DFT results

Formula, System, Theory, Remark, "O 1s binding energy shift without final-state effects, relative to the O average in the defect-free film [eV]", "O 1s BE shift (initial state only, same atom, defective minus pristine) [eV]"
a-In–Ga–Zn–O with cation ratio In:Ga:Zn = 5:1:6, "O atom (bonded to 1 In and 2 Ga; 3.23 Å from the defect) at an O vacancy (charge 0; the missing O was bonded to 2 In and 2 Zn; nearest metals In at 1.8 Å, In at 1.9 Å, Zn at 2.0 Å, Zn at 2.6 Å and Ga at 3.7 Å)", r2SCAN meta-GGA, not checked against measurements; a learned potential made the glass; with the core hole its sign may differ, 0.83, -0.05
a-InZnO (In:Zn = 1:2), "O atom (neighbours Zn at 1.90 Å (which has 4 O), Zn at 1.91 Å (4 O), Zn at 1.92 Å (4 O); 2.16 Å from the defect) at an O vacancy (charge 0; the missing O was bonded to 2 In and 2 Zn; nearest metals Zn at 2.1 Å, Zn at 2.2 Å, In at 2.3 Å, In at 2.6 Å and Zn at 3.3 Å)", r2SCAN meta-GGA, not checked against measurements; a learned potential made the glass; with the core hole its sign may differ, -0.50, -0.68
amorphous In-Ga-Zn oxide (In:Ga:Zn = 1:3:2), "O atom (bonded to 2 Ga and 2 Zn; 2.97 Å from the defect) at an O vacancy holding one H (charge +1; as H on metal; the missing O was bonded to 2 Ga and 1 Zn; nearest metals Ga at 1.8 Å, Zn at 2.0 Å, Ga at 2.8 Å, Zn at 3.3 Å and Ga at 3.5 Å)", r2SCAN meta-GGA, "not checked against measurements; a learned potential made the glass; includes a lasting rearrangement of the glass; without the cell's charged background, about 0.2 eV higher per unit of positive charge; with the core hole its sign may differ", 0.02, -0.25
a-InZnO (In:Zn = 2:1), "O atom (bonded to 4 In; to 3 In without the defect; 2.58 Å from the defect) at an O vacancy holding two H (charge 0; as two H on metals; the missing O was bonded to 3 In and 1 Zn; nearest metals In at 2.0 Å, In at 2.1 Å, In at 2.4 Å, Zn at 2.7 Å and In at 3.3 Å)", r2SCAN meta-GGA, not checked against measurements; a learned potential made the glass; with the core hole its sign may differ, 0.17, 0.09
amorphous Ga-Zn oxide (Ga:Zn = 5:1), "O atom (neighbours Ga at 1.86 Å (which has 4 O), Ga at 1.91 Å (4 O), Ga at 2.06 Å (5 O); 1.6 Å from the defect) at an O vacancy (charge +2; the missing O was bonded to 2 Ga and 1 Zn; nearest metals Ga at 2.0 Å, Ga at 2.1 Å, Zn at 2.5 Å, Ga at 3.6 Å and Zn at 3.7 Å)", r2SCAN meta-GGA, "not checked against measurements; a learned potential made the glass; without the cell's charged background, about 0.2 eV higher per unit of positive charge; with the core hole its sign may differ", 0.87, 1.32
a-InZnO (In:Zn = 5:1), "O atom (bonded to 4 In; 3.92 Å from the defect) at an O vacancy with one H 2.8 Å away (charge -1; as H on metal; the missing O was bonded to 2 In and 1 Zn; the metals nearest to the vacant site are In at 1.8 Å, Zn at 1.9 Å, In at 2.5 Å, Zn at 2.7 Å and In at 3.6 Å)", r2SCAN meta-GGA, "not checked against measurements; a learned potential made the glass; it may ionize in a larger cell; metals trap two of the electrons, and in HSE06 such forms are almost never as stable as charge +1; without the cell's charged background, about 0.2 eV higher per unit of positive charge; with the core hole its sign may differ", -0.29, -0.22
a-InGaO (In:Ga = 3:1), "O atom (bonded to 3 In; 3.61 Å from the defect) at an O vacancy with one H 2.6 Å away (charge -1; as H on metal; the missing O was bonded to 3 In; the metals nearest to the vacant site are In at 1.6 Å, In at 2.2 Å, In at 2.5 Å, In at 2.8 Å and Ga at 3.0 Å)", r2SCAN meta-GGA, "not checked against measurements; a learned potential made the glass; it may ionize in a larger cell; metals trap two of the electrons, and in HSE06 such forms are almost never as stable as charge +1; without the cell's charged background, about 0.2 eV higher per unit of positive charge; with the core hole its sign may differ", -0.67, -0.04
a-InZnO (In:Zn = 1:3), "O atom (bonded to 1 In and 3 Zn; 3.56 Å from the defect) at an O vacancy (charge +2; the missing O was bonded to 4 Zn; nearest metals Zn at 2.2 Å, Zn at 2.4 Å, Zn at 2.5 Å, Zn at 2.8 Å and Zn at 3.5 Å)", r2SCAN meta-GGA, "not checked against measurements; a learned potential made the glass; without the cell's charged background, about 0.2 eV higher per unit of positive charge; with the core hole its sign may differ", 0.00, 0.06
a-InGaO (In:Ga = 1:1), "O atom (bonded to 2 In and 1 Ga; 3.83 Å from the defect) at an O vacancy (charge +2; the missing O was bonded to 1 In and 2 Ga; nearest metals In at 2.2 Å, Ga at 2.4 Å, Ga at 2.8 Å, In at 2.9 Å and In at 3.4 Å)", r2SCAN meta-GGA, "not checked against measurements; a learned potential made the glass; includes a lasting rearrangement of the glass; without the cell's charged background, about 0.2 eV higher per unit of positive charge; with the core hole its sign may differ", -0.13, 0.04
a-In–Ga–Zn–O with cation ratio In:Ga:Zn = 10:1:1, "O atom (bonded to 3 In and 1 Zn; 3.64 Å from the defect) at an O vacancy (charge +2; the missing O was bonded to 3 In; nearest metals In at 1.8 Å, In at 2.4 Å, In at 2.5 Å, In at 3.2 Å and In at 3.3 Å)", r2SCAN meta-GGA, "not checked against measurements; a learned potential made the glass; without the cell's charged background, about 0.2 eV higher per unit of positive charge; with the core hole its sign may differ", 0.07, -0.39
a-In–Ga–Zn–O with cation ratio In:Ga:Zn = 1:4:1, "O atom (bonded to 2 In and 1 Ga; to 2 In and 2 Ga without the defect; 3.78 Å from the defect) at interstitial H (charge -1; as H on metal; nearest metals In at 1.8 Å, In at 3.0 Å, Ga at 3.1 Å, Ga at 3.2 Å and Ga at 3.2 Å)", r2SCAN meta-GGA, "not checked against measurements; a learned potential made the glass; usually not the lowest form at this charge; includes a lasting rearrangement of the glass; without the cell's charged background, about 0.2 eV higher per unit of positive charge; with the core hole its sign may differ", -0.40, -0.22
amorphous Ga-Zn oxide (Ga:Zn = 2:1), "O atom (bonded to 2 Ga and 2 Zn; 2.70 Å from the defect) at an O vacancy holding two H (charge 0; as two H on metals; the missing O was bonded to 2 Ga and 1 Zn; nearest metals Ga at 1.7 Å, Ga at 1.9 Å, Zn at 2.0 Å, Zn at 3.0 Å and Ga at 3.1 Å)", r2SCAN meta-GGA, not checked against measurements; a learned potential made the glass; with the core hole its sign may differ, 0.10, 0.13